Compound & Symmetry & Case & Theory & Result \\
\hline
B19 TiPt & - & uniaxial strain ε = +3% along [010] & r²SCAN & mean density of states in a window of roughly ±0.2 eV centred on E$_F$ 0.967 states/eV per atom; mean Fermi velocity ⟨v$_F$⟩ 3.028 10⁵ m/s; strain energy E$_s$ 12.88 meV per atom; σ (uniaxial, tension positive) 8.255 GPa \\
CoAl$_2$SO$_8$ & Cmmm & under biaxial strain of +1.6% in the (001) plane & PBEsol & mean density of states in a window of roughly ±0.4 eV centred on E$_F$ 0.259 states/eV per atom; degree of spin polarisation around E$_F$ -58.54 %; highest spin moment of any atom 0.663 μB; ⟨σ$_∥$⟩ (tension positive) 6.047 GPa \\